Computed values

Compound	Symmetry	System	Functional	Remark	Result
ZnBa2O3	No. 15	Co-for-Zn substitution, sublattice concentration 1/4	TM	doubtful: it includes the strain energy of another functional's geometry	substitution energy 1.11 eV
trirutile VTa2O6	-	Ru-for-Ta substitution, sublattice concentration 1/8	DFT-r2SCAN	not the ground state	calculated occupied-unoccupied gap 0.000 eV
ordered RbNa0.5Li0.5CuAs	No. 6	-	PET-MAD-S 1.6 (machine-learned potential)	-	ΔEf -0.46 eV per atom
Ca5Pt2	C2/c	-	SevenNet-l3i5 (machine-learned potential)	-	atomic volume 29.4 Å3/atom
Ru6TaTi	No. 123	-	DFT-r2SCAN	-	density of states N(E) averaged over approximately EF ± 0.4 eV 1.096 states/eV per atom
ordered Hf0.5Zr0.5Cu3	No. 25	neutral Cu monovacancy (site 4 of 4), 32-atom supercell, elemental reference states	r²SCAN+SOC	doubtful: it includes the strain energy of another functional's geometry	defect formation energy 0.92 eV
Nb4N5	No. 87	(110) face, 19.3 Å thick	DFT-PBEsol	-	work function 3.57 eV
Sn2ZrS4Se2	No. 12	nanosheet, 2-layer-thick film	HSE06+D3	-	average distance from each atom to its closest neighbor 2.585 Å; thickness between the outermost atoms 9.405 Å; avg. interlayer spacing 6.236 Å
La4SiP2Se	No. 2	-	DFT-PBEsol	-	crystallographic density Dx 5.478 g cm⁻³; average distance from each atom to its closest neighbor 2.992 Å; unit-cell parameter a 8.498 Å; cell length b 8.532 Å; c 8.533 Å; mean interatomic distance between silicon and its 6 nearest neighbouring atoms 3.018 Å
CaPd4In2	-	(100) film, about 8 Å thick (on the ordered crystal's own axes), with Tl for the outermost In	HISS	-	calculated band-gap energy 0.00 eV
Ga6NiCo5	No. 65	(010) face, 12.0 Å thick	HISS	-	magnetic moment 0.65 μB per atom
L12 Pt3Fe	-	Sc-for-Fe substitution, sublattice concentration 1/8	DFT-PBEsol	not the ground state	substitution energy -3.41 eV
Au2Pt	No. 139	-	DFT-r2SCAN	-	unit-cell parameter a 2.864 Å; c 12.22 Å
Al2BaS4	No. 97	-	DFT-PBEsol	doubtful	CBM effective mass 0.62 m_0
Nb4Ba3O12	No. 229	Ca-for-Ba substitution, sublattice concentration 1/6	PBEsol+DMFT	-	maximum dynamically screened moment of a d shell in the paramagnetic state 0.129 Bohr magnetons; largest instantaneous d-shell magnetic moment 1.419 Bohr magnetons
Al2Ca6O	No. 12	neutral O self-interstitial, 36-atom simulation cell	DFT-PBEsol	-	density of states N(E) averaged over approximately EF ± 0.4 eV 0.665 states/eV per atom